First-principles data

crystal; space group; case; method; remark; result
Ru; P6_3/mmc; vacancy-mediated jump of one Hf solute atom into an adjacent vacant Ru site, d = 2.7 Å, Δ(x, y, z) = (1, 1, 0) in fractional coordinates; PBEsol + a wind-force scattering model; "the same calculation in r2SCAN missed its lab check; its sign is often wrong in transition metals"; electromigration wind-force coefficient K, Z*_wind × ρ, with j parallel to the jump vector (negative = force in the direction of electron flow) 54 μΩ-cm
W; Im-3m; vacancy-mediated jump of one Rh solute atom into an adjacent vacant W site, d = 2.74 Å, Δ(x, y, z) = (0.5, 0.5, 0.5) in fractional coordinates; RPBE + a wind-force scattering model; "the same calculation in r2SCAN missed its lab check; its sign is often wrong in transition metals"; electromigration wind-force coefficient K, Z*_wind × ρ, with j parallel to the jump vector (negative = force in the direction of electron flow) -391 μΩ-cm
Ta; Im-3m; vacancy-mediated jump of one Ru solute atom into an adjacent vacant Ta site, d = 2.86 Å, Δ(x, y, z) = (0.5, 0.5, 0.5) in fractional coordinates; LAK + a wind-force scattering model; "the same calculation in r2SCAN missed its lab check; its sign is often wrong in transition metals"; electromigration wind-force coefficient K, Z*_wind × ρ, with j parallel to the jump vector (negative = force in the direction of electron flow) 65 μΩ-cm
Al3Ir; P63/mmc; jump of one host Al atom into a neighboring Al vacancy, 2.64 Å jump with fractional vector 0, 0, 0.34, from the 4f Al site to an equivalent one; PBEsol + a wind-force scattering model; "the same calculation in r2SCAN missed its lab check; the lattice has imaginary phonons in one or more functionals; the scattering model may not suit this case; its sign is often wrong in transition metals"; electromigration wind-force coefficient K, Z*_wind × ρ, with j parallel to the jump vector (negative = force in the direction of electron flow) -179 μΩ-cm
Nb; Im-3m; vacancy-mediated jump of one Ti solute atom into an adjacent vacant Nb site, d = 2.86 Å, Δ(x, y, z) = (0.5, 0.5, 0.5) in fractional coordinates; PBEsol + a wind-force scattering model; "the same calculation in r2SCAN missed its lab check; its sign is often wrong in transition metals"; electromigration wind-force coefficient K, Z*_wind × ρ, with j parallel to the jump vector (negative = force in the direction of electron flow) 62 μΩ-cm
Au; Fm-3m; vacancy-mediated jump of one Ag solute atom into an adjacent vacant Au site, d = 2.92 Å, Δ(x, y, z) = (0, 0.5, 0.5) in fractional coordinates; PBEsol + a wind-force scattering model; "the same calculation in r2SCAN missed its lab check; the calculated sign isn't robust"; electromigration wind-force coefficient K, Z*_wind × ρ, with j parallel to the jump vector (negative = force in the direction of electron flow) -17 μΩ-cm
Mo; Im-3m; vacancy-mediated jump of one Sb solute atom into an adjacent vacant Mo site, d = 2.73 Å, Δ(x, y, z) = (0.5, 0.5, 0.5) in fractional coordinates; PBEsol + a wind-force scattering model; "the same calculation in r2SCAN missed its lab check; its sign is often wrong in transition metals"; electromigration wind-force coefficient K, Z*_wind × ρ, with j parallel to the jump vector (negative = force in the direction of electron flow) 75 μΩ-cm
LuSi; Cmcm; jump of one host Lu atom into a neighboring Lu vacancy, 3.43 Å jump with fractional vector 0, -0.28, -0.5; r2SCAN + a wind-force scattering model; "this method missed its lab check; its sign is often wrong in transition metals"; "electromigration wind-force coefficient K, Z*_wind × ρ, with j parallel to the jump vector (negative = force in the direction of electron flow) -113 μΩ-cm; electron-wind force coefficient K, Z_wind × ρ, b-axis current (minus sign means driven along the electron flow) -209 μΩ-cm; electromigration wind coefficient K, ρ × Z*_wind, with j ∥ c (negative = force in the direction of electron flow) 112 μΩ-cm"
Rh; Fm-3m; jump of one solute Pt atom into a neighboring Rh vacancy, 2.69 Å jump with fractional vector 0, 0.5, 0.5; PBEsol + a wind-force scattering model; "the same calculation in r2SCAN missed its lab check; the calculated sign isn't robust; its sign is often wrong in transition metals"; electromigration wind-force coefficient K, Z*_wind × ρ, with j parallel to the jump vector (negative = force in the direction of electron flow) -17 μΩ-cm
Ir; Fm-3m; vacancy-mediated jump of one Al solute atom into an adjacent vacant Ir site, d = 2.72 Å, Δ(x, y, z) = (0, 0.5, 0.5) in fractional coordinates; PBEsol + a wind-force scattering model; "the same calculation in r2SCAN missed its lab check; its sign is often wrong in transition metals"; electromigration wind-force coefficient K, Z*_wind × ρ, with j parallel to the jump vector (negative = force in the direction of electron flow) 49 μΩ-cm
Cu; Fm-3m; vacancy-mediated jump of one Nb solute atom into an adjacent vacant Cu site, d = 2.53 Å, Δ(x, y, z) = (0, 0.5, 0.5) in fractional coordinates; r2SCAN + a wind-force scattering model; "this method missed its lab check; may depend on the cell's size"; electromigration wind-force coefficient K, Z*_wind × ρ, with j parallel to the jump vector (negative = force in the direction of electron flow) -661 μΩ-cm
CuAl2; I4/mcm; vacancy-mediated Al self-diffusion jump, d = 3.07 Å, Δ(x, y, z) = (-0.32, 0, -0.5) in fractional coordinates; RPBE + a wind-force scattering model; the same calculation in r2SCAN missed its lab check; electromigration wind-force coefficient K, Z*_wind × ρ, with j parallel to the jump vector (negative = force in the direction of electron flow) -103 μΩ-cm